Computed values

| crystal | symmetry | theory | result |
|---|---|---|---|
| Ca2ZrO4 | Pbam | r2SCAN with the gap of HSE06, with independent particles | imaginary refractive index k of the film at 193 nm 0.19; Re(ñ) of the film at 193 nm 2.59 |
| wurtzite-derived zinc titanium nitride | - | r2SCAN | high-frequency dielectric constant 7.25; frequency of the lowest-lying optic mode at the zone centre 124 1/cm; highest Γ-point phonon frequency including LO–TO splitting 821 1/cm; average frequency of the IR-active modes 407 1/cm |
| CaMnF6 | R-3 | r2SCAN+U | heat of formation -3.21 eV/atom |
| BiRhTe | P213 | r2SCAN+rVV10 | heat of formation -0.44 eV/atom |